DFT results

## Ti2CN [P4/mmm]
WC results
density of states within about 0.4 eV of the Fermi energy: 0.290 states/eV per atom

## rock-salt TaC [Fm-3m], neutral C interstitial, 32-atom cell
r2SCAN meta-GGA results
density of states within about 0.4 eV of the Fermi energy: 0.272 states/eV per atom

## SnGe [F-43m], neutral Sn vacancy, 32-atom cell
r2SCAN meta-GGA results
density of states within about 0.4 eV of the Fermi energy: 0.261 states/eV per atom

## cubic CuKF3
GGA-PBE results
density of states within about 0.4 eV of the Fermi energy: 0.334 states/eV per atom

## CoMnNa2As2 [P-4m2], neutral nitrogen in an interstitial position, 24-site supercell
GGA-PBE results
remark: doubtful
density of states within about 0.4 eV of the Fermi energy: 0.503 states/eV per atom
spin polarisation near the Fermi level: 16.33 %
net spin magnetisation per cell: 5.942 μB
maximum local spin moment: 2.789 μB

## ZrBr3 [P63/mcm], Ti substituting for Zr, 1 in 6
PBE+D3(BJ) results
remark: doubtful: the average over energy may be far from the value at the Fermi level itself, and can even change the other way
density of states within about 0.4 eV of the Fermi energy: 0.309 states/eV per atom
spin polarisation near the Fermi level: 32.23 %

## Ge9Sn [R3m], neutral germanium monovacancy (site 5 of 9), 30-site supercell
PW91 results
density of states within about 0.4 eV of the Fermi energy: 0.229 states/eV per atom

## WTaS2Se2 [P3m1], substitutional iodine impurity at the selenium site (next to 3 W), substituted fraction x = 1/8
r2SCAN+rVV10 results
remark: doubtful: the cells may differ in a second way, such as a distortion that only some of them made, so their differences needn't come from the stated change
density of states within about 0.4 eV of the Fermi energy: 0.353 states/eV per atom

## ScTaB4 [Pmmm]
r2SCAN meta-GGA results
density of states within about 0.4 eV of the Fermi energy: 0.111 states/eV per atom

## Al2PtRu [Fm-3m], substitutional gallium impurity at the aluminum site, dopant: Ga, 25%
r2SCAN meta-GGA results
density of states within about 0.4 eV of the Fermi energy: 0.339 states/eV per atom

## Zr2Hf3N5 [C2/m], neutral nitrogen interstitial, 30-site supercell
GGA-PBEsol results
remark: doubtful: it relaxed to a cell whose proportions differ from the given one's by over 8%
density of states within about 0.4 eV of the Fermi energy: 0.257 states/eV per atom

## TiYGe [P4/nmm], neutral titanium monovacancy, 24-site supercell
r2SCAN meta-GGA results
density of states within about 0.4 eV of the Fermi energy: 1.030 states/eV per atom

## Co4TiSc [F-43m], neutral titanium monovacancy, 24-site supercell
GGA-PBE results
remark: doubtful
density of states within about 0.4 eV of the Fermi energy: 1.268 states/eV per atom
spin polarisation near the Fermi level: -40.28 %
net spin magnetisation per cell: 13.36 μB
maximum local spin moment: 1.261 μB

## alpha-Zr [P63/mmc], (11-20) surface, 8.0 Å film
r2SCAN meta-GGA results
density of states within about 0.4 eV of the Fermi energy: 1.184 states/eV per atom

## TaW3Si8 [P4/mmm], neutral Si vacancy (next to 5 Si, 2 Ta and 3 W), 24-atom cell
GGA-PBEsol results
density of states within about 0.4 eV of the Fermi energy: 0.365 states/eV per atom

## Nb4CP3 [P3m1], substitutional sulfur impurity at the phosphorus site (site 3 of 6), dopant: S, 16.7%
r2SCAN meta-GGA results
density of states within about 0.4 eV of the Fermi energy: 0.468 states/eV per atom